Computed values

With PBEsol on r²SCAN geometries, we obtain for Al-site Ga in CuAl2 (space group I4/mcm) (remark: not checked against measurements) a defect formation energy of dissolved Ga, chemical potentials fixed by bulk Ga and bulk Al of 0.13 eV.

Calculations on one triplet O2 molecule in low-k organosilicate glass (SiCOH) with a 2:3 CH3:Si ratio (Si27C18O45H54 supercell) (min.-energy site, 1 cell, d(center–nearest atom) = 2.62 Å in pristine glass, min. contact d(O···H) = 2.61 Å) with r²SCAN on r²SCAN+rVV10 geometries (remark: not checked against measurements; the glass is a bond-switching model; the search can miss sites where the gas takes an electron or reacts) yield an insertion energy (from the gas phase, negative when bound) of -0.04 eV.

With RPBE on rescaled r²SCAN geometries, we obtain for S bound to the Ni vacancy in NiSi (space group Pnma) (S coordination: 4 Si + 1 Ni, vacancy E_f included, S ref.: H2S with H2 evolved, Ni ref.: pure element) (remark: not checked against measurements) an E_sol (no ZPE) of 3.68 eV and a solution energy E_sol with r²SCAN ZPE of 3.60 eV.

Calculations on an extra Ir atom in amorphous SiO2 (charge +1, Fermi level at mid-gap, mean over cells' lowest sites) with PBEsol on r²SCAN geometries (remark: not checked against measurements; a learned potential made the glass; this method may prefer other sites) yield an E_sol (ref. bulk Ir) of 5.83 eV and a solution energy relative to a free Ir atom of -2.54 eV.